At the vdW-DF-cx level, CuPtAl₂ (Cmmm, no. 65) shows a density of electronic states g(E) within roughly 0.2 eV on either side of the Fermi level of 0.251 states/eV per atom. At the hybrid DFT (HSE06) level, Ag₂CdSnBr₆ (R3, no. 146) shows a computed bandgap energy of 3.0 eV. At the DFT-LDA level, Au₂AgGa (I4/mmm, no. 139) (with the lattice vectors of Pt₂AgGa) shows a density of electronic states g(E) within roughly 0.2 eV on either side of the Fermi level of 0.315 states/eV per atom. At the DFT (PBEsol) level, ZrPdNiGe (F-43m) shows a V/N of 15 Å³ per atom.